crystal  symmetry  case  functional  remark  result
MoSi  P213  -  r²SCAN  -  G 128 GPa; modulus of elasticity 322 GPa
Ga2Se5  C2/m  fluorine interstitial defect  the study of a defect (r²SCAN+rVV10, against HSE06's band edges)  -  mid-gap defect formation energy in the most favourable chemical-potential limit 0.60 eV; ΔE_f of the interstitial (E_F at mid-gap, μ of the pure element) -2.75 eV
Mg3SeS2  Cc  -  r²SCAN  -  self-trapping energy E_ST of a hole 0.31 eV; position of the hole polaron level relative to the valence band edge 0.90 eV
lanthanum scandate  R-3c  (10-14) surface plane  r²SCAN  -  surface energy σ 1.15 J/m2
Hf3TaC4  R-3m  -  r²SCAN  -  formation enthalpy -1.01 eV per atom
ordered In0.75Al0.25N  Cm  iron interstitial defect  r²SCAN  may include the filling of a band, with the framework broken  single-atom iron binding energy in the host -3.43 eV
ordered In0.75Ga0.25Sb  P-43m  -  HSE06+D3  -  theoretical smallest direct band-gap energy E_g,dir 0.64 eV; theoretical E_g (with SOC) 0.38 eV; ρ_calc 5.87 g/cc; decomposition energy ΔE_d (compound minus competing phases) 12 meV atom⁻¹
NbPSe  Immm  -  GGA-PBEsol  -  total magnetic moment per atom 0.00 μB per atom
AgGaTeS  Cc  -  evGW0 from r²SCAN  -  smallest direct gap from eigenvalue self-consistent GW0 1.88 eV
GdIr2B2  Fddd  (111) surface plane  PET-MAD, on structures that it relaxed and DFT didn't  on (111), with the saddle 1.17 eV below the gas  dissociative adsorption barrier of gas-phase H2O (MLIP, on MLIP-relaxed structures) 0.00 eV
Ca3GaAs3  Pnma  (102) surface plane  r²SCAN+rVV10  -  surface energy σ 0.85 J/m2
L12 VRh3  -  -  r²SCAN  -  ρ_calc 11.11 g/cc; decomposition energy ΔE_d (compound minus competing phases) 9 meV atom⁻¹; energy of cohesion 5.64 eV per atom; electronic density of states at the Fermi level N(E_F) 0.52 per eV per atom
NaGdGa4  P-6m2  -  r²SCAN  -  ρ_calc 6.39 g/cc; decomposition energy ΔE_d (compound minus competing phases) 3 meV atom⁻¹; energy of cohesion 3.22 eV per atom; electronic density of states at the Fermi level N(E_F) 0.06 per eV per atom
ZrVMo  Imma  (031) surface plane  r²SCAN  -  surface energy σ 2.53 J/m2
Ba6ZrO8  Fm-3m  element: O  r²SCAN  -  mean screening shift of the O 1s core level 1.32 eV
BiGa3Nb12O36  Cm  -  r²SCANh  -  formation enthalpy -2.63 eV per atom